First-principles data

| compound | case | functional | remark | Mo 3d5/2 binding energy (referenced to the Fermi level, calibrated to one measured line) [eV] | molybdenum 3d5/2 core-electron binding energy shift (ΔCEBE) from the same level in the substrate [eV] |
|---|---|---|---|---|---|
| Mo(110)-(2×1)-O (θ = 1/2, 3-fold hollow sites) | surface Mo atom (bonded to O and 10 Mo, and to O and C of the adsorbate; 1.1 Å below the adsorbate-free surface's top heavy atom) beside reacted tricarbonyl(1,3-cyclohexadiene)ruthenium (split into C8H8O2Ru (on Mo and O) and CO (on Mo)), θ = 0.89 nm⁻² | RPBE ΔSCF on r2SCAN+rVV10 geometries | its lab check passed, but had no case like this; other products may be lower | 228.23 | 0.33 |